Calculated properties

| crystal | symmetry | case | theory | shortest Cd–Cd distance [Å] |
|---|---|---|---|---|
| monoclinic Ti₄Si₂CdSb₅ | No. 8 | long dopant–dopant distance | r²SCAN | 5.320 |
| orthorhombic ordered Mg₁.₇₅Cd₀.₂₅Rh | No. 74 | long dopant–dopant distance | r²SCAN | 4.501 |
| monoclinic Ca₉Ag₁₈Cd₂Ga₁₆ | No. 12 | long dopant–dopant distance | r²SCAN | 5.130 |